First-principles data

| crystal | space group | method | μ_0M_s [T] | spin polarization at E_F [%] |
|---|---|---|---|---|
| Hf5MnSn2 | #140 | r2SCAN | 0.038 | 21 |
| Ge4Ti6Zr | #166 | r2SCAN | 0.22 | -6 |